With ωB97X-D3(BJ), we obtain for gaseous Mg(OH)2⁺ (doublet, cation of: dihydroxomagnesium) a zero-point energy of 0.682 eV, a lowest harmonic wavenumber of 214 cm-1 and a highest harmonic wavenumber of 3870 cm-1.

Calculations on gaseous AsHI⁻ (singlet, anion of: hydridoiodoarsenic) with ωB97X-D3(BJ) yield a zero-point energy of 0.190 eV.

Calculations on gaseous Si(SH)4⁻ (doublet, anion of: tetrakis(sulfanyl)silane) with ωB97X-D3(BJ) yield a zero-point energy of 1.058 eV.

With ωB97X-D3(BJ), we obtain for gaseous InOI⁻ (doublet, anion of: iodooxoindium) a zero-point energy of 0.047 eV.

Calculations on gaseous SiH2(OMe2) (name: (dimethyl ether)dihydridosilicon) with ωB97X-D3(BJ) yield a zero-point energy of 2.670 eV.

Calculations on gaseous HfCl4(PH3) (name: tetrachloro(phosphine)hafnium) with ωB97X-D3(BJ) yield a zero-point energy of 0.881 eV.

With ωB97X-D3(BJ), we obtain for gaseous Ta(tBu)F4 (name: (tert-butyl)tetrafluorotantalum) a zero-point energy of 3.554 eV.

Calculations on gaseous Se(SiMe3)⁻ (singlet, anion of: (trimethylsilyl)selenium) with ωB97X-D3(BJ) yield a zero-point energy of 3.036 eV.

With ωB97X-D3(BJ), we obtain for gaseous BCl(NMe3)⁺ (doublet, cation of: chloro(trimethylamine)boron) a zero-point energy of 3.503 eV.

With ωB97X-D3(BJ), we obtain for gaseous MoCp(NH2)2 (name: diamido(cyclopentadienyl)molybdenum) (remark: a ground state's spin is unsure) a zero-point energy of 3.708 eV.

Calculations on gaseous CF2ClBr⁻ (doublet, anion of: bromochlorodifluoromethane) with ωB97X-D3(BJ) yield a zero-point energy of 0.274 eV, a lowest harmonic wavenumber of 64 cm-1 and a highest harmonic wavenumber of 1112 cm-1.

With ωB97X-D3(BJ), we obtain for gaseous Nb(OEt)3 (name: triethoxoniobium) a zero-point energy of 5.757 eV.

Calculations on gaseous CoCl2(C2H4) (name: dichloro(ethylene)cobalt) with ωB97X-D3(BJ) yield a zero-point energy of 1.522 eV.

Calculations on gaseous V(NEtMe)3 (name: tris(ethylmethylamido)vanadium) with ωB97X-D3(BJ) yield a zero-point energy of 9.042 eV.

With ωB97X-D3(BJ), we obtain for gaseous Mn(EtCp)2 (name: bis(ethylcyclopentadienyl)manganese) (remark: a ground state's spin is unsure) a zero-point energy of 7.748 eV.

With ωB97X-D3(BJ), we obtain for gaseous Ta(OMe)5 (name: pentamethoxotantalum) a zero-point energy of 5.728 eV.